* Li2SO4·H2O (space group P21): r²SCAN D_calc 2.08 g/cm³, energy above the convex hull of competing phases -2 meV/atom, cohesive energy per atom 4.24 eV/atom; vs observed: density 2052 kg/m³, or 2.052 g/cm³ (monoclinic, single crystal)
* PdIBr (space group P21/c): r2SCAN+rVV10 D_calc 5.88 g/cm³, cohesive energy per atom 2.77 eV/atom
* α-cobalt metavanadate (space group C2/m): r2SCAN+U D_calc 4.24 g/cm³, energy above the convex hull of competing phases -13 meV/atom
* magnesium cadmium sulfide (MgCd3S4) (space group Pmn21): r²SCAN D_calc 4.12 g/cm³, energy above the convex hull of competing phases 6 meV/atom, cohesive energy per atom 3.11 eV/atom